At the RPBE//r2SCAN+rVV10 level, the reaction O-SiH(NMe2)2* + H → O-SiH(NMe2)* + HNMe2 (ligand's removal by a hydrogen atom; following O-H* + SiH(NMe2)3 → O-SiH(NMe2)2* + HNMe2; the grafted Si is bonded to one O of the surface) on α-cristobalite SiO₂(101) surface with a single-silanol density of 4.9 nm⁻² (1.63 nm² supercell) (remark: not checked against measurements) shows an adsorption energy before reaction (negative if bound) of 0.09 eV and a ΔE_rxn from the separated reactants to the separated products of -0.46 eV.
At the HSE06-D3(BJ)//r2SCAN+rVV10 with a ωB97M-V cluster correction level, the reaction H2O(g) → OH* + H* (dissociative adsorption) at the two atoms of the upper terrace's last dimer (bare Si and bare Si) on H-covered Si(001)-(2×1) with rebonded SB step edges, apart from the reacting sites (4.73 nm² supercell) (remark: not checked against measurements) shows an adsorption energy before reaction (negative if bound) of -0.73 eV and a reaction energy relative to the separated reactants of -2.79 eV.